Q: What does HSE06 give for Ba3YFe2O9 (space group P3m1)?
A: The magnitude of the largest Fe magnetic moment within atomic spheres is 3.89 μB and the magnitude of the largest O magnetic moment within atomic spheres is 0.13 μB.

Task: estimate the r2SCAN result for AgC₃N₃Rb₂S₃ (space group P2₁/c).
Answer: ΔE(VB1–VB2) 0.00 eV

Task: estimate the r2SCAN+U result for FeO₆RhSr (space group P312).
Answer: shortest Fe–O distance 1.85 Å, shortest Rh–O distance 1.94 Å and shortest Sr–O distance 2.52 Å

Measurements on CuFePt2 (tulameenite, P4/mmm) find a density of 14.9 g/cm³.
Q: What does r2SCAN give for CuFePt₂ (space group I4/mmm)?
A: The modulus of rigidity is 83.7 GPa, the tensile modulus is 223 GPa, the Poisson's ratio is 0.33, the D_calc is 15.5 g/cm3, the bulk modulus is 221 GPa and the universal anisotropy factor AU is 1.1.

Q: What does r2SCAN+rVV10 give for BiSn3S6 (space group P21/m)?
A: The Bi 6s orbital occupancy per atom is 2.0, the band center ε_6s − EF of occupied Bi states is -10.86 eV, the Bi 6p orbital occupancy per atom is 2.2, the Sn 5s orbital occupancy per atom is 1.5, the band center ε_5s − EF of occupied Sn states is -7.03 eV and the Sn 5p orbital occupancy per atom is 1.8.

Q: What does r2SCAN+rVV10 shifted to the HSE06 gap give for Tl2CdPuSe4 (space group P2/m)?
A: The refractive index at 589 nm in a direction 18° from the a axis is 2.98, the RI at 589 nm (along b) is 2.99 and the refractive index at 589 nm at 36° to the c axis is 3.23.

Task: estimate the r2SCAN+rVV10 result for C26H20N2O4S4 (space group P-1).
Answer: E_form -0.12 eV/atom

Q: What does r2SCAN give for NiRu₃Y₄ (space group I4/mmm)?
A: The modulus of rigidity is 49.0 GPa, the tensile modulus is 128 GPa, the Poisson's ratio is 0.30, the D_calc is 7.65 g/cm3, the bulk modulus is 109 GPa and the universal anisotropy factor AU is 0.22.